Calculated properties

Al2SbAs [P-4m2], C interstitial defect (C_i), atomically ordered alloy by r²SCAN+rVV10 => distance from the C atom to its nearest neighbour, As (charge +1) 1.83 Å, distance from the C atom to its nearest neighbour, As (charge 0) 1.84 Å, distance from the C atom to its nearest neighbour, Al (charge -1) 1.91 Å